Calculated properties

We ran r²SCAN+rVV10 on one Rh atom on a substrate-free GaSe single layer with an isolated Se vacancy in the uppermost Se plane (at the highest point of the minimum-energy path through the sheet) and found that its ΔE_def(sheet) is 2.28 eV.
We ran r²SCAN+rVV10 on one V atom on free-standing monolayer 1H-WS2 with two neighbouring S vacancies in the upper face (at the transition state for passing through) and found that its ΔE_def(sheet) is 5.63 eV.
We ran r²SCAN+rVV10 on Cr adatom on a free-standing 1H-WSe₂ monolayer with a nearest-neighbour Se divacancy in the top layer (at the highest point of the minimum-energy path through the sheet) and found that its ΔE_def(sheet) is 3.95 eV.
We ran r²SCAN+rVV10 on Mo single atom on pristine 1T-phase TiS₂ monolayer, free-standing (at the highest point of the minimum-energy path through the sheet) and found that its ΔE_def(sheet) is 5.06 eV.